First-principles data

According to vdW-DF3-opt2, monoclinic Al3Zn3Sb2AsSe3 in Cm has a mixing energy relative to ZnAlAsSe and ZnAlSbSe in the R3m structure of 0.923 meV atom⁻¹.